crystal & case & method & remark & result \\
\hline
interstitial C near the SiO2/4H-SiC interfaces on both polar faces (model 3) & a-SiO2/4H-SiC(000-1) (C face), interface 2, 0.6 Å into the a-SiO2, q = +2: 1 C + 1 O neighbours, q = -2: 1 C + 1 H + 1 O + 1 Si neighbours & r2SCAN meta-GGA & one site in one model; one charge is only metastable; includes a wider rearrangement of the stack; the defect moves or rebonds away from this site; the same calculation in HSE06 missed its lab check & transition level above valence band of 4H-SiC (0/-1) 2.89 eV; transition level above valence band of 4H-SiC (0/-2) 2.81 eV; transition level above valence band of 4H-SiC (-1/-2) 2.73 eV \\
interstitial H near the interface of Al2O3 on 4H-SiC(0001) & 0.4 Å into the amorphous Al2O3 from interface 2, the C face, (000-1), of 4H-SiC against Al2O3, bonded to 1 C at charge +1, bonded to 1 C at charge -1 & HISS & one site in one model; one charge is only metastable; includes a wider rearrangement of the stack; the H stays a proton, with its electrons on the stack's own atoms; the same calculation in HSE06 missed its lab check & transition level above valence band of 4H-SiC (0/-1) -1.11 eV \\